heavily arsenic-doped β-Ga2O3 (C2/m) with dopants occupying 8.33% of the gallium sites (3.2×10²¹ atoms/cm³), neutral dopant in a periodic supercell, site coordinated by 6 O, undoped r2SCAN lattice parameters, Cs site symmetry, without SOC; TASK on r2SCAN geometries (remark: not checked against measurements); calculated Ē(As s, gap) − EV 2.00 eV; calculated As s in-gap band minimum above the valence-band edge 1.59 eV; calculated maximum energy of the As s-like band in the gap above the valence band edge 2.19 eV; occupation of the in-gap As s state 100 %; As localization of the in-gap As-s level 30 %